With r2SCAN, we obtain for β-zinc diphosphide an electron effective mass of 0.38 electron masses.

With r2SCAN+rVV10, we obtain for C42H30N2O2 in P-1 an electron effective mass of 4.60 electron masses.

Calculations on C2H6CdCl2N10 in P2_1/c with r2SCAN+rVV10 yield an electron effective mass of 7.40 electron masses.

Calculations on Na2MgGeS4 in I-4 with r2SCAN yield an electron effective mass of 1.00 electron masses.

With r2SCAN, we obtain for BaAl2O4 in Ama2 an electron effective mass of 0.48 electron masses.

Calculations on InB5O8(OH)2 in C2 with r2SCAN yield an electron effective mass of 1.40 electron masses.

With r2SCAN, we obtain for LiCuV4O12 in C2 an electron effective mass of 6.10 electron masses.

With r2SCAN+U, we obtain for AgCoIrF6 in P-31c an electron effective mass of 0.56 electron masses.

With r2SCAN+rVV10, we obtain for C9H14BrCl3 in P-1 an electron effective mass of 4.80 electron masses.

With r2SCAN, we obtain for CrVO4-type indium(III) phosphate in Cmcm an electron effective mass of 0.39 electron masses.

With r2SCAN+rVV10, we obtain for NaAg2CeCl8 in P2/m an electron effective mass of 6.50 electron masses.

Calculations on AsSe2 in P21 with r2SCAN+rVV10 yield an electron effective mass of 0.46 electron masses.